HSE06 on r2SCAN geometries gives an O atom (bonded to 2 In and 1 Zn; 3.52 Å from the defect) at interstitial H (charge -1; as a hydroxyl; nearest metals Zn at 2.5 Å, Zn at 2.5 Å, In at 2.5 Å, Zn at 2.6 Å and Zn at 2.8 Å) in amorphous In-Zn oxide (In:Zn = 1:2) (remark: such values missed their lab check; a learned potential made the glass; metals trap two of the electrons, and in HSE06 such forms are almost never as stable as charge +1) a quadrupole coupling C_Q of ¹⁷O of 4.72 MHz.

harmonic transition-state theory on r2SCAN+rVV10//rev-vdW-DF2 predicts that the reaction AlH(iPr-amd)* → AlH* + iPr-amd* on Co(0001) (iPr-amd: N,N'-diisopropylacetamidinate) (remark: the same calculation in rev-vdW-DF2 missed its lab check on barriers; its magnetic state may differ from rev-vdW-DF2's) has a log10 of the forward rate constant in s⁻¹ (200 °C) of 9.5, a log10 of the forward rate constant in s⁻¹ (300 °C) of 10.1, a log10 of the forward rate constant in s⁻¹ (400 °C) of 10.5 and a log10 of the backward rate constant in s⁻¹ (300 °C, per site at unit coverages) of 6.4.

HSE06 on r2SCAN+rVV10 geometries gives perovskite-phase SrZrO₃ with Ba occupying 6 of the Sr sites in 8 formula units (single quasirandom supercell with P21/m symmetry at zero stress) (remark: not checked against measurements; its symmetry isn't settled) a theoretical band gap of 4.90 eV.

r2SCAN+rVV10 gives a polar o-phase (Pca21) ZrO₂ (110) film with 8 layers of metal ions and vacuum on both sides (polar axis [001], replacements of 3 O by 2 N, 1 per side per 37 Å² cell) (remark: not checked against measurements) a change from the bulk in the spacing between cation layers 1 and 2 (counted from the surface, mean of both faces) of -15.4 %, a change from the bulk in the spacing between cation layers 2 and 3 (counted from the surface, mean of both faces) of 2.6 %, a change from the bulk in the spacing between cation layers 3 and 4 (counted from the surface, mean of both faces) of 0.8 % and a change from the bulk in the spacing between cation layers 4 and 5 (counted from the surface, mean of both faces) of 0.0 %.

ωB97M-V//ωB97X-D3(BJ) gives the gas-phase dissociation HCOCl → CHCl + O (remark: not checked against measurements; a ground state's spin is unsure) a bond dissociation energy at 0 K of 7.73 eV.

ωB97M-V//ωB97X-D3(BJ) predicts that the gas-phase dissociation Si(tBu)Cl2⁻ → SiCl2⁻ + tBu (remark: not checked against measurements) has a dissociation energy at 0 K of 2.82 eV.

rev-vdW-DF2 predicts that CH3C(CH3)NCCH2 adsorbed on Ni/Si-terminated NiSi(111) (remark: this method missed its lab check) has a formation energy (against CH4(g), NH3(g) and H2(g)) of 4.14 eV.

r2SCAN-D4//ωB97X-D3(BJ) predicts that the gas-phase dissociative electron attachment e⁻ + Ru(O)H → RuH + O⁻ (remark: not checked against measurements) has a thermochemical threshold energy at 0 K of 3.86 eV.

DFT-r2SCAN gives Si in place of Ni at the Σ = 9 (221) symmetric tilt grain boundary (tilt axis [1-10]) in CsCl-type NiAl (energetically preferred site, 0.74 nm² of boundary area per solute atom) a shortest Si-Ni distance from the solute of 2.26 Å, a shortest Si-Al distance from the solute of 2.52 Å, a Bader charge of the Si solute of -1.23 e and a Voronoi volume of the Si solute of 12.6 Å³.

rev-vdW-DF2 gives a parallel bilayer of InSe in AbbA AbbA stacking (vertical pressure Pz = 2 GPa, site labels in bottom-up order, uppercase anions) (remark: not checked against measurements; sensitive to the choice of valence shells) an energy (enthalpy) relative to AbbA BccB stacking of 221.20 meV per unit cell and an interlayer spacing between the facing atomic planes of 3.456 Å.

optB88-vdW//r2SCAN+rVV10 gives the reaction MoO2Br2 → MoO2Br* + Br* (opening one of the surface's Si-Si bonds) on Si(100)-(2×1):H with one H per dimer atom (surface cell area 1.18 nm²) (remark: not checked against measurements) a reaction energy (from the separated reactants to the adsorbed products) of 0.00 eV.

r2SCAN+rVV10//rev-vdW-DF2 gives a (110) slab of HfSi (space group Pnma, #62) (outer planes as cut: Hf/Si/Si/Hf at depths of 0.0/0.4/0.7/1.2 Å, axes: 6.9 × 3.8 × 5.2 Å) (remark: not checked against measurements) a surface energy of 2.14 J/m2.